First-principles data

sulfur substituting for silicon at the B20 CoSi(001)–O-terminated α-quartz SiO$_{2}$(0001) coincidence interface (1 solute per 1.54 nm², 8:7 surface unit cell match, twist angle 0°, SiO$_{2}$ strain 2.9% and 1.8%) was studied in RPBE (remark: the same calculation in r2SCAN missed its lab check; an idealized interface, with no sites tried inside the SiO2; the partner has distorted; the host has moments that may be an artifact; the interface was relaxed in a higher electronic state; the conductor would break within itself first; the fracture surfaces are metastable; the bare oxygen-rich face may have a lower form), where its Rice-Wang change in work of separation per solute atom, solute on the CoSi fracture surface (negative if embrittling) equals -1.60 eV.
V_O near the m-HfO$_{2}$(001)/a-SiO$_{2}$ interface (site with 1 Hf and 1 Si neighbors in amorphous SiO$_{2}$, 0.6 Å away from interface 2) was studied in TASK (remark: one site in one model; the same calculation in HSE06 missed its lab check), where its E$_{t}$ − E$_{V}$ (0/-1, m-HfO$_{2}$) equals 4.81 eV and its E$_{t}$ − E$_{V}$ (-1/-2, m-HfO$_{2}$) equals 5.46 eV.
Within rev-vdW-DF2, diffusion of the Al vacancy along the coincidence interface of Al-terminated θ-CuAl2(001) with two sheets of graphene (supercell with 3:20 surface unit cells, rotation angle 15°, in-plane strains in graphene of 3.5% and -0.4%) (remark: the same calculation in r2SCAN missed its lab check; an idealized interface) is found to have a migration barrier along [010] of 0.61 eV, a migration barrier along [$\bar{1}$00] of 0.61 eV, an excess migration barrier over bulk for the easiest direction of 0.15 eV and a migration barrier in the easiest direction minus the bulk's, plus the segregation energy of -0.32 eV.
Within RPBE//rev-vdW-DF2, the reaction CCCC* → 2 C2* on Al-terminated θ-CuAl2(001) (remark: the surface itself rearranges) is found to have a transition-state energy relative to the adsorbed reactant of 1.33 eV.
Within transition-state theory on r2SCAN+rVV10, the reaction SiMe3(NMe2) → SiMe3* + NMe2* (SiMe3(NMe2) = (dimethylamino)trimethylsilane) on bare amorphous HfO2 (1.19 nm² cell, gas at 10 Pa) (remark: this method missed its lab check on sticking probabilities; a lower path may exist; one patch of a glass that a learned potential made) is found to have a log₁₀ of the net reaction rate per surface site (s⁻¹) at 150 °C, side reactions ignored of 2.0, a log₁₀ of the net reaction rate per surface site (s⁻¹) at 250 °C, side reactions ignored of 3.6, a log₁₀ of the net reaction rate per surface site (s⁻¹) at 350 °C, side reactions ignored of 3.5 and a log₁₀ of the net reaction rate per surface site (s⁻¹) at 450 °C, side reactions ignored of 2.6.
Within r2SCAN+rVV10, wurtzite AlN with Li on 12.5% of the cation sites and Hf on 25% of the cation sites (stress-free, one quasi-random Al30Hf12Li6N48 cell, single domain) (remark: not checked against measurements) is found to have an e33 piezoelectric coefficient of 3.32 C m⁻², an e31 piezoelectric coefficient of -0.80 C m⁻², an e15 piezoelectric coefficient of -0.19 C m⁻² and an e$_{31}$,eff of a substrate-clamped thin film of -3.33 C m⁻².
An O atom (bonded to 3 Ga; 3.94 Å from the defect) at interstitial H (charge +1; as a hydroxyl; nearest metals Zn at 2.4 Å, Ga at 2.6 Å, Ga at 2.6 Å, Zn at 2.8 Å and Zn at 2.8 Å) in amorphous Ga-Zn mixed oxide with a molar Ga-to-Zn ratio of 5:1 was studied in LAK on r2SCAN geometries (remark: such values missed their lab check; a learned potential made the glass), where its ¹⁷O NMR quadrupolar coupling parameter C_Q equals 5.81 MHz.
the gas-phase reaction GeMe3(nBu) → GeHMe3 + C4H8 (C4H8: 1-butene) was studied in r2SCAN-D4//PBE0-D3(BJ) (remark: not checked against measurements), where its molar enthalpy of reaction, Δ_rH_m, at 298 K equals 108.0 kJ/mol.
Within DFT (r2SCAN), an O atom (bonded to 1 In and 2 Zn; 3.09 Å from the defect) at an O vacancy holding one H (charge +1; as H on metal; the missing O was bonded to 2 In and 1 Zn; nearest metals In at 2.0 Å, Zn at 2.1 Å, In at 2.2 Å, In at 3.1 Å and Zn at 3.7 Å) in amorphous In-Zn oxide (In:Zn = 1:1) (remark: such values missed their lab check; a learned potential made the glass) is found to have a ¹⁷O NMR quadrupolar coupling parameter C_Q of 4.26 MHz and an asymmetry parameter η of the electric field gradient tensor of 0.52.
Within r2SCAN+rVV10, the reaction SiH2Cl2(g) → SiHCl2* + H* (dissociative adsorption) at the two atoms of one dimer (bare Si and bare Si) on clean Si(001)-2×1, with one C atom in the nearest like top site that isn't bonded to the site (2.36 nm² cell) (remark: this method missed its lab check on barriers) is found to have a surface reaction barrier from the adsorbed reactant, E$_{act}$ of 0.19 eV, a TS energy vs. separated reactants of -0.26 eV, a reverse activation energy of 2.23 eV and an overall kinetic barrier (largest cumulative energy climb between any state and a later one) of 0.19 eV.
Within PBE0-D3(BJ) on r2SCAN+rVV10 geometries, the reaction Si-CH3 + HCl → Si-Cl + CH4 of one molecule with one Si-CH3 bond in methyl-terminated OSG (SiCOH) with Me/Si ≈ 0.67 (Si$_{27}$C$_{18}$O$_{45}$H$_{54}$ cell) (one typical bond, r = 1.84 Å, θ(Si–C–X) = 111°/111°/111°, nearest neighbors of attacked Si: 3 O and 1 C, of leaving C: 3 H and 1 Si) (remark: barely checked against measurements; the glass is a bond-switching model; probably about 0.2 eV too low, to judge by coupled cluster on molecules) is found to have an E$_{TS}$ (vs. free gas + empty glass) of 1.78 eV and an E$_{act}$ with respect to the molecule's most favorable state next to the bond of 1.99 eV.
A Ga atom (bonded to 4 O; 2.69 Å from the defect) at an O vacancy holding two H (charge +2; as one H on metal and a hydroxyl; the missing O was bonded to 2 In and 2 Zn; nearest metals In at 2.0 Å, Zn at 2.2 Å, In at 2.4 Å, Zn at 2.7 Å and Zn at 3.1 Å) in non-crystalline In–Ga–Zn oxide with [In]:[Ga]:[Zn] = 3:1:1 was studied in DFT (r2SCAN) (remark: such values missed their lab check; a learned potential made the glass), where its C_Q(⁷¹Ga) equals 18.1 MHz and its asymmetry parameter η of the electric field gradient tensor equals 0.57.
Within r2SCAN on r2SCAN+rVV10 geometries, a surface N atom (bonded to 2 H and N; accepting an H bond from N, donating an H bond to F; 1.1 Å above the adsorbate-free surface's top heavy atom) beside reacted F2 (split into HF (with H from the slab, with no bond to the surface) and F (on Al)) on AlN(0001) with 0.75 ML NH$_{2}$ and 0.25 ML NH$_{3}$ together capping every top Al atom (surface concentration Γ = 1.00 nm⁻²) (remark: the slab has an unscreened polarization field; other products may be lower) is found to have a ground-state q$_{Bader}$(N) of -0.80 e and a net Bader charge of the core-ionized nitrogen atom, core-hole charge included of -0.94 e.
A substitutional Rh impurity at the Hf site in ordered Hf$_{0.5}$Zr$_{0.5}$O$_{2}$ (space group Pc, monoclinic) (polar orthorhombic phase, Hf and Zr in alternate (001) planes, charge -3, atom: Zr with 7 O at 2.07 to 2.32 Å and 1 Rh at 2.74 Å, 2.7 Å from the defect) was studied in PBEsol ΔSCF on r2SCAN geometries (remark: such values missed their lab check, which had only other elements), where its change in zirconium 3d binding energy from its perfect-crystal value equals -0.82 eV.
A surface Ga atom (bonded to 4 O, and to N of the adsorbate; 1.7 Å below the adsorbate-free surface's top heavy atom) beside intact adsorbed HfCp(NMe2)3 on clean amorphous InGaZnO$_{4}$ surface (surface concentration Γ = 0.86 nm⁻²) was studied in PBEsol ΔSCF on r2SCAN+rVV10 geometries (remark: its lab check passed, but had no case like this; one small patch, and a learned potential made the glass; its calibration, in a metal, may not carry over), where its Ga 2p3/2 core-electron binding energy (CEBE) from the adsorbate-free substrate's vacuum level on a scale anchored to one measured line equals 1122.57 eV.
The reaction Ru(C6H6)(chd) → Ru(chd)* + C6H6* (Ru(C6H6)(chd) = (benzene)(1,3-cyclohexadiene)ruthenium) at a full inhibitor layer of aniline (bound by aniline → C6H6N* + ½ H2; 1.9 per nm²) on pristine Ru(0001) (10 Pa gas pressure, 1.57 nm² cell) was studied in transition-state theory on optB88-vdW//r2SCAN+rVV10 (remark: not checked against measurements; from a constrained structure, not a true saddle; the inhibitors move aside, over an unknown barrier; the top may be a constrained point on the way into the layer; with estimated vibrations), where its log10 of the forward rate constant from the adsorbed state (s⁻¹) at 250 °C equals 2.0.